Simulation summary

Q: What does vdW-DF2 give for 3-hexyne adsorbed on bare RuO2(110) (coverage 0.85 per nm², intact)?
A: The shortest bond from adsorbate C to surface O is 1.35 Å.